First-principles data

Within MACE-MPA-0+D3(BJ) (machine-learned potential), Ca2ZrTiO6 (space group Amm2) is found to have a V/N of 14 Å³/atom. GaAl5PSb4As (space group Pm) was studied in PBE, where its cell parameter a equals 7.374 Å, its b-axis lattice constant equals 4.259 Å, its cell length c equals 10.42 Å, its ρ equals 4.046 g/cm³, its ⟨dNN⟩ equals 2.546 Å and its angle between the a and c axes of the conventional cell equals 90.03 °.